First-principles data

orthorhombic Ca$_{2}$ZnO$_{3}$ (Immm)
functional: HSE
lattice parameter a: 3.253 Å
lattice parameter b: 4.704 Å
lattice parameter c: 9.722 Å

hexagonal ZrNb$_{3}$N$_{4}$ (P$\bar{6}$m2), neutral vacant Nb site (Va$_{\mathrm{Nb}}$) (site 1 of 2), supercell of 32 atoms
functional: r²SCAN
D(E) averaged from about 0.4 eV below to about 0.4 eV above E$_{F}$: 0.293 states/eV per atom

trigonal PoBiBr (P3m1), 2D sheet, 2L
functional: PET-MAD-S 1.6+D3(BJ) (machine-learned potential)
cleavage energy: 0.40 J m-2

monoclinic LiAgHgSiSe$_{4}$ (Pc)
functional: GGA-PBEsol
volume: 24.4 Å³/atom